formula & symmetry & case & functional & remark & result \\
\hline
c-silicon & - & Sb_Si-Nᵢ pair, in its lowest form at each charge & HSE06 & - & formation enthalpy change ΔHf of the defect (q = +2, EF = E_VBM) at -1.5% hydrostatic volumetric strain 174 meV; formation enthalpy change ΔHf of the defect (q = +2, EF = E_VBM) at +1.5% hydrostatic volumetric strain -168 meV; change in defect formation energy at -2% biaxial strain in the (001) plane, most favorable orientation, charge state +2, Fermi level at the VBM 132 meV; change in defect formation energy at +2% biaxial strain in the (001) plane, most favorable orientation, charge state +2, Fermi level at the VBM -126 meV; formation enthalpy change of the defect in charge state +2 with uniaxial loading along [110] to -1% strain, preferred orientation, Fermi energy at the valence-band edge 63 meV; formation enthalpy change of the defect in charge state +2 with uniaxial loading along [110] to +1% strain, preferred orientation, Fermi energy at the valence-band edge -39 meV \\
CuAu-I ordered InGaAs₂ & - & Ag_Ga, an ordered alloy, in its lowest form at each charge & HSE06 & not checked against measurements & formation enthalpy change ΔHf of the defect (q = -1, EF = E_VBM) at -1.5% hydrostatic volumetric strain 33 meV; formation enthalpy change ΔHf of the defect (q = -1, EF = E_VBM) at +1.5% hydrostatic volumetric strain -34 meV; ΔE_form (-2% biaxial strain, (001) plane, q = -1, EF at VBM) 112 meV; ΔE_form (+2% biaxial strain, (001) plane, q = -1, EF at VBM) -155 meV; formation energy at -1% strain under uniaxial stress along [100] (tetragonal axes) relative to the unstrained crystal, charge state -1, Fermi level at the valence band maximum -11 meV; formation energy at +1% strain under uniaxial stress along [100] (tetragonal axes) relative to the unstrained crystal, charge state -1, Fermi level at the valence band maximum -64 meV \\
alpha-alumina & R3̄c, #167 & Ge_Al-Zr_Al pair, in its lowest form at each charge & HSE06 & the supercell may bias an open shell's anisotropy; not checked against measurements & formation enthalpy change ΔHf of the defect (q = -1, EF = E_VBM) at -1.5% hydrostatic volumetric strain 581 meV; formation enthalpy change ΔHf of the defect (q = -1, EF = E_VBM) at +1.5% hydrostatic volumetric strain -568 meV; ΔE_form (-2% biaxial strain, (001) plane, q = -1, EF at VBM) 1577 meV; ΔE_form (+2% biaxial strain, (001) plane, q = -1, EF at VBM) -1722 meV; formation energy relative to the unstrained crystal at -1% strain under [100] uniaxial stress, charge -1, Fermi energy at the valence band edge 265 meV; formation energy relative to the unstrained crystal at +1% strain under [100] uniaxial stress, charge -1, Fermi energy at the valence band edge -312 meV \\
c-boron nitride & - & Be_B-O_N pair, in its lowest form at each charge & HSE06 & not checked against measurements & formation energy change ΔE_form of the defect in charge state 0 for a -1.5% hydrostatic change in cell volume 85 meV; formation energy change ΔE_form of the defect in charge state 0 for a +1.5% hydrostatic change in cell volume -86 meV; ΔEf at -2% biaxial strain in the (001) plane, lowest-energy defect orientation, q = 0 160 meV; ΔEf at +2% biaxial strain in the (001) plane, lowest-energy defect orientation, q = 0 -194 meV; formation enthalpy change of the defect in charge state 0 with uniaxial loading along [110] to -1% strain, preferred orientation 38 meV; formation enthalpy change of the defect in charge state 0 with uniaxial loading along [110] to +1% strain, preferred orientation -52 meV \\
4H-SiC & P63mc & F on C's site next to Sc on Si's site, in its lowest form at each charge & HSE06 & not checked against measurements & formation energy change ΔE_form of the defect in charge state 0 for a -1.5% hydrostatic change in cell volume 270 meV; formation energy change ΔE_form of the defect in charge state 0 for a +1.5% hydrostatic change in cell volume -271 meV; formation energy at -2% (001) biaxial strain relative to the unstrained crystal, q = 0 144 meV; formation energy at +2% (001) biaxial strain relative to the unstrained crystal, q = 0 -280 meV; formation enthalpy change of the defect in charge state 0 with uniaxial loading along [100] to -1% strain, preferred orientation -43 meV; formation enthalpy change of the defect in charge state 0 with uniaxial loading along [100] to +1% strain, preferred orientation -83 meV \\
wurtzite GaN & P63mc & Cd on Ga's site next to Mg on Ga's site, in its lowest form at each charge & HSE06 & not checked against measurements & formation energy change ΔE_form of the defect in charge state 0 for a -1.5% hydrostatic change in cell volume 222 meV; formation energy change ΔE_form of the defect in charge state 0 for a +1.5% hydrostatic change in cell volume -220 meV; formation energy at -2% (001) biaxial strain relative to the unstrained crystal, q = 0 501 meV; formation energy at +2% (001) biaxial strain relative to the unstrained crystal, q = 0 -545 meV; formation enthalpy change of the defect in charge state 0 with uniaxial loading along [100] to -1% strain, preferred orientation 60 meV; formation enthalpy change of the defect in charge state 0 with uniaxial loading along [100] to +1% strain, preferred orientation -127 meV \\
zinc-blende gallium arsenide & - & Cu_Ga-S_As pair, in its lowest form at each charge & HSE06 & - & formation enthalpy change ΔHf of the defect (q = -1, EF = E_VBM) at -1.5% hydrostatic volumetric strain -68 meV; formation enthalpy change ΔHf of the defect (q = -1, EF = E_VBM) at +1.5% hydrostatic volumetric strain 62 meV; change in defect formation energy at -2% biaxial strain in the (001) plane, most favorable orientation, charge state -1, Fermi level at the VBM -199 meV; change in defect formation energy at +2% biaxial strain in the (001) plane, most favorable orientation, charge state -1, Fermi level at the VBM -55 meV; formation enthalpy change of the defect in charge state -1 with uniaxial loading along [110] to -1% strain, preferred orientation, Fermi energy at the valence-band edge -86 meV; formation enthalpy change of the defect in charge state -1 with uniaxial loading along [110] to +1% strain, preferred orientation, Fermi energy at the valence-band edge -12 meV \\
zinc-blende SiGe & - & Ni_Si, an ordered alloy, in its lowest form at each charge & HSE06 & not checked against measurements & formation enthalpy change ΔHf of the defect (q = +1, EF = E_VBM) at -1.5% hydrostatic volumetric strain -36 meV; formation enthalpy change ΔHf of the defect (q = +1, EF = E_VBM) at +1.5% hydrostatic volumetric strain 32 meV; change in defect formation energy at -2% biaxial strain in the (001) plane, most favorable orientation, charge state +1, Fermi level at the VBM -172 meV; formation enthalpy change of the defect in charge state +1 with uniaxial loading along [110] to +1% strain, preferred orientation, Fermi energy at the valence-band edge 0 meV \\
HZO & Pc, #7 & Sc_Hf-W_Hf pair, an ordered alloy, in its lowest form at each charge & HSE06 & not checked against measurements & formation enthalpy change ΔHf of the defect (q = +1, EF = E_VBM) at -1.5% hydrostatic volumetric strain -87 meV; formation enthalpy change ΔHf of the defect (q = +1, EF = E_VBM) at +1.5% hydrostatic volumetric strain 59 meV; ΔE_form (-2% biaxial strain, (001) plane, q = +1, EF at VBM) -181 meV; formation energy relative to the unstrained crystal at -1% strain under [100] uniaxial stress, charge +1, Fermi energy at the valence band edge 12 meV; formation energy relative to the unstrained crystal at +1% strain under [100] uniaxial stress, charge +1, Fermi energy at the valence band edge -28 meV \\
hafnon (hafnium silicate) & - & Al_Si-P_Si pair, in its lowest form at each charge & HSE06 & not checked against measurements & formation energy change ΔE_form of the defect in charge state 0 for a -1.5% hydrostatic change in cell volume 62 meV; formation energy change ΔE_form of the defect in charge state 0 for a +1.5% hydrostatic change in cell volume -64 meV; formation energy at -2% (001) biaxial strain relative to the unstrained crystal, q = 0 59 meV; formation energy at +2% (001) biaxial strain relative to the unstrained crystal, q = 0 -72 meV; formation enthalpy change of the defect in charge state 0 with uniaxial loading along [100] to -1% strain, preferred orientation 14 meV; formation enthalpy change of the defect in charge state 0 with uniaxial loading along [100] to +1% strain, preferred orientation -17 meV \\
baddeleyite-type hafnium oxide & - & N_O-Nb_Hf pair, in its lowest form at each charge & HSE06 & the supercell may bias an open shell's anisotropy; not checked against measurements & formation enthalpy change ΔHf of the defect (q = -1, EF = E_VBM) at -1.5% hydrostatic volumetric strain 20 meV; formation enthalpy change ΔHf of the defect (q = -1, EF = E_VBM) at +1.5% hydrostatic volumetric strain 1 meV; ΔE_form (-2% biaxial strain, (001) plane, q = -1, EF at VBM) 109 meV; ΔE_form (+2% biaxial strain, (001) plane, q = -1, EF at VBM) -62 meV; formation energy relative to the unstrained crystal at -1% strain under [100] uniaxial stress, charge -1, Fermi energy at the valence band edge 50 meV; formation energy relative to the unstrained crystal at +1% strain under [100] uniaxial stress, charge -1, Fermi energy at the valence band edge -47 meV \\
cubic yttrium oxide & - & F_O-Si_Y pair, in its lowest form at each charge & HSE06 & not checked against measurements & formation enthalpy change ΔHf of the defect (q = +2, EF = E_VBM) at -1.5% hydrostatic volumetric strain -156 meV; formation enthalpy change ΔHf of the defect (q = +2, EF = E_VBM) at +1.5% hydrostatic volumetric strain 137 meV; change in defect formation energy at -2% biaxial strain in the (001) plane, most favorable orientation, charge state +2, Fermi level at the VBM -224 meV; change in defect formation energy at +2% biaxial strain in the (001) plane, most favorable orientation, charge state +2, Fermi level at the VBM 200 meV; formation enthalpy change of the defect in charge state +2 with uniaxial loading along [110] to -1% strain, preferred orientation, Fermi energy at the valence-band edge -56 meV; formation enthalpy change of the defect in charge state +2 with uniaxial loading along [110] to +1% strain, preferred orientation, Fermi energy at the valence-band edge 30 meV \\
alpha-quartz germanium dioxide & - & Al_Ge-Hᵢ pair, in its lowest form at each charge & HSE06 & not checked against measurements & formation energy change ΔE_form of the defect in charge state 0 for a -1.5% hydrostatic change in cell volume 21 meV; formation energy change ΔE_form of the defect in charge state 0 for a +1.5% hydrostatic change in cell volume -23 meV; formation energy at -2% (001) biaxial strain relative to the unstrained crystal, q = 0 39 meV; formation energy at +2% (001) biaxial strain relative to the unstrained crystal, q = 0 -55 meV; formation enthalpy change of the defect in charge state 0 with uniaxial loading along [100] to -1% strain, preferred orientation -10 meV; formation enthalpy change of the defect in charge state 0 with uniaxial loading along [100] to +1% strain, preferred orientation -25 meV \\
alpha-quartz SiO2 & P3221 & Hf on Si's site next to S on O's site, in its lowest form at each charge & HSE06 & not checked against measurements & formation energy change ΔE_form of the defect in charge state 0 for a -1.5% hydrostatic change in cell volume 138 meV; formation energy change ΔE_form of the defect in charge state 0 for a +1.5% hydrostatic change in cell volume -134 meV; formation energy at -2% (001) biaxial strain relative to the unstrained crystal, q = 0 352 meV; formation energy at +2% (001) biaxial strain relative to the unstrained crystal, q = 0 -335 meV; formation enthalpy change of the defect in charge state 0 with uniaxial loading along [100] to -1% strain, preferred orientation 16 meV; formation enthalpy change of the defect in charge state 0 with uniaxial loading along [100] to +1% strain, preferred orientation -121 meV \\
β-silicon nitride & P6₃/m, #176 & C_Si-Ge_Si pair, in its lowest form at each charge & HSE06 & the supercell may bias an open shell's anisotropy; a charge isn't stable at this strain; not checked against measurements & formation enthalpy change ΔHf of the defect (q = -1, EF = E_VBM) at -1.5% hydrostatic volumetric strain -4 meV; ΔE_form (+2% biaxial strain, (001) plane, q = -1, EF at VBM) 246 meV \\
B4 zinc oxide & - & Sn_Zn-Hᵢ pair, in its lowest form at each charge & HSE06 & not checked against measurements & formation enthalpy change ΔHf of the defect (q = +1, EF = E_VBM) at -1.5% hydrostatic volumetric strain 199 meV; formation enthalpy change ΔHf of the defect (q = +1, EF = E_VBM) at +1.5% hydrostatic volumetric strain -196 meV; ΔE_form (-2% biaxial strain, (001) plane, q = +1, EF at VBM) 346 meV; ΔE_form (+2% biaxial strain, (001) plane, q = +1, EF at VBM) -360 meV; formation enthalpy change of the defect in charge state +1 with uniaxial loading along [100] to -1% strain, preferred orientation, Fermi energy at the valence-band edge 36 meV; formation enthalpy change of the defect in charge state +1 with uniaxial loading along [100] to +1% strain, preferred orientation, Fermi energy at the valence-band edge -50 meV \\
diamond-cubic germanium & - & S_Ge-V_Ge pair, in its lowest form at each charge & HSE06 & - & formation enthalpy change ΔHf of the defect (q = -1, EF = E_VBM) at -1.5% hydrostatic volumetric strain -126 meV; formation enthalpy change ΔHf of the defect (q = -1, EF = E_VBM) at +1.5% hydrostatic volumetric strain 104 meV; change in defect formation energy at -2% biaxial strain in the (001) plane, most favorable orientation, charge state -1, Fermi level at the VBM -472 meV; change in defect formation energy at +2% biaxial strain in the (001) plane, most favorable orientation, charge state -1, Fermi level at the VBM -108 meV; formation enthalpy change of the defect in charge state -1 with uniaxial loading along [110] to -1% strain, preferred orientation, Fermi energy at the valence-band edge -214 meV; formation enthalpy change of the defect in charge state -1 with uniaxial loading along [110] to +1% strain, preferred orientation, Fermi energy at the valence-band edge -44 meV \\
cubic scandium oxide & Ia3̄, #206 & N_O-N_O pair, in its lowest form at each charge & HSE06 & the supercell may bias an open shell's anisotropy; not checked against measurements & formation enthalpy change ΔHf of the defect (q = +2, EF = E_VBM) at -1.5% hydrostatic volumetric strain 112 meV; formation enthalpy change ΔHf of the defect (q = +2, EF = E_VBM) at +1.5% hydrostatic volumetric strain -113 meV; change in defect formation energy at -2% biaxial strain in the (001) plane, most favorable orientation, charge state +2, Fermi level at the VBM 67 meV; change in defect formation energy at +2% biaxial strain in the (001) plane, most favorable orientation, charge state +2, Fermi level at the VBM -123 meV; formation enthalpy change of the defect in charge state +2 with uniaxial loading along [110] to -1% strain, preferred orientation, Fermi energy at the valence-band edge -24 meV; formation enthalpy change of the defect in charge state +2 with uniaxial loading along [110] to +1% strain, preferred orientation, Fermi energy at the valence-band edge -24 meV \\